crystal	space group	method	formation energy from the elements [eV per atom]
MgScReN4	P4122, No. 91	r2SCAN meta-GGA	-0.93
Ni4(Se2O7)(SeO4)3	Amm2, No. 38	r²SCAN+U+rVV10	-0.89
Sr5Rh16O32	P1	r2SCAN meta-GGA	-1.38
Er2CoSbI2	P3m1	r²SCAN+rVV10	-1.10
Y4As2S3	P-3m1, No. 164	r²SCAN+rVV10	-2.04
Pb2SbF7	Cmc21	r2SCAN meta-GGA	-2.54
La23MoO26(O2)11	Pm, No. 6	r2SCAN meta-GGA	-3.09
AlAsS4	P21/c, No. 14	HSE06+D3	-0.49
Ti10Hg7N6	P2/m, No. 10	r2SCAN meta-GGA	-1.10
AgCuSc2O4	R-3m, No. 166	r²SCAN+rVV10	-2.58
AlGeTe	R-3m, No. 166	r²SCAN+D4	-0.33
ScPt6Bi2	I4mm, No. 107	r2SCAN meta-GGA	-0.57